crystal	space group	system	functional	remark	result
orthorhombic TmAgSe$_{2}$	#19	iron on the thulium site, growth conditions most conducive to defect formation	r2SCAN with HSE06 band edges	further charges may be stable	defect formation energy of the +1 charge state for E$_{F}$ at the valence band edge 2.03 eV; defect formation energy of the 0 charge state for E$_{F}$ at the valence band edge 1.05 eV; defect formation energy of the -1 charge state for E$_{F}$ at the valence band edge 1.61 eV; defect formation energy of the -2 charge state for E$_{F}$ at the valence band edge 3.39 eV; defect formation energy of the -3 charge state for E$_{F}$ at the valence band edge 5.92 eV
ilmenite-type ZnTiO3	R-3	interstitial H, in the growth that favours it most	r2SCAN with HSE06 band edges	further charges may be stable	defect formation energy of the +1 charge state for E$_{F}$ at the valence band edge -1.95 eV; defect formation energy of the -1 charge state for E$_{F}$ at the valence band edge 5.85 eV
orthorhombic Li$_{4}$CaB$_{10}$O$_{16}$(OH)$_{4}$	#30	silicon on the boron site, Wyckoff site 2b, x = 0.5, y = 0, z = 0.97, growth conditions minimizing the defect formation energy	r2SCAN with HSE06 band edges	-	defect formation energy of the +1 charge state for E$_{F}$ at the valence band edge -2.02 eV
Bi6ZnO7(PO4)2	C2	Pb on Bi's site, site 4c at 0.07 1.01 0.92, in the growth that favours it most	r2SCAN with HSE06 band edges	further charges may be stable	defect formation energy of the -1 charge state for E$_{F}$ at the valence band edge 2.25 eV